PET-OMAD-S (machine-learned potential) run on CdSnPbTe₃ (space group I4mm) finished: enthalpy of formation = -0.30 eV/atom
GGA-PBE run on MoHf₂ZrSi₈ (space group C222) finished: enthalpy of formation = -0.49 eV/atom
MS2 run on Sn₅Li₂ (space group P4/mbm) (remark: doubtful: it includes the strain energy of another functional's geometry) finished: enthalpy of formation = -0.26 eV/atom
MACE-MPA-0 (machine-learned potential) run on ScIn₃Cd₂O₈ (space group R-3m) finished: enthalpy of formation = -1.94 eV/atom